First-principles data

r2SCAN run on Y4InN3 in No. 194 finished: formation energy = -1.60 eV per atom
r²SCAN+rVV10 run on barium polonide in No. 194 finished: density = 6.25 g/cm³, energy above competing phases = 40 meV/atom, cohesive energy = 4.16 eV/atom; vs measured: BaPo (halite type, Fm-3m): density = 6.3 g/cm³
r2SCAN run on Y5Sb4Se in No. 87 finished: formation energy = -1.54 eV per atom
r2SCAN run on YTaIr2Sb2 in No. 31, (010)-oriented surface finished: ionization energy = 3.35 eV